r2SCAN predicts that a Si vacancy near the interface of SiO2 on 4H-SiC(11-20) (5.3 Å into the 4H-SiC from interface 2, at a site bonded to 4 C) (remark: one site in one model; the defect moves or rebonds away from this site; the same calculation in HSE06 missed its lab check) has an effective correlation energy U (negative for negative-U behavior), charge state +1 of 0.62 eV, an effective correlation energy U (negative for negative-U behavior), charge state 0 of -0.31 eV and an effective correlation energy U (negative for negative-U behavior), charge state -1 of 0.79 eV. HSE06 gives O interstitial defect in amorphous InGaZnO<sub>4</sub> (at a site where it rests at charge 0 as a peroxide ion, with O bonded to Ga at 1.85 Å, In at 2.28 Å, In at 2.29 Å, and O bonded to Zn at 1.96 Å, In at 2.22 Å) (remark: a learned potential made the glass; not checked against measurements, and a related check on crystals missed; a single hole may be bound too weakly; one site in one model) an effective Hubbard correlation energy U of the defect of -0.91 eV.